Simulation summary

formula; space group; system; method; remark; result
wurtzite AlN; P63mc; nearest-neighbor Zr_Al–Zr_Al pair, charge +1, spin 1/2, about Cs symmetry, nucleus: N with 3 Al at 1.87 to 1.89 Å and 1 Zr at 2.09 Å, 2.09 Å from the atom with the most spin, mean of 2 alike; DD-PBE0 on HSE06 geometries; -; "¹⁴N Fermi contact hyperfine constant 7.62 MHz; dipolar hyperfine coupling T of ¹⁴N (A∥ = A_iso + 2T) 1.72 MHz; ¹⁴N quadrupole coupling constant e²qQ/h -0.97 MHz; net unpaired spin inside the atomic Voronoi polyhedron 0.034 electrons"
wurtzite GaN; P63mc; nearest-neighbor H_i–Li_Ga pair, charge 0, spin 1/2, about Cs symmetry, nucleus: N with 3 Ga at 1.94 to 1.98 Å and 1 Li at 2.12 Å, with the most spin; r2SCAN on HSE06 geometries; in a test radical the isotropic part was over 25% off the all-electron value; "¹⁴N Fermi contact hyperfine constant 40.0 MHz; dipolar hyperfine coupling T of ¹⁴N (A∥ = A_iso + 2T) 29.3 MHz"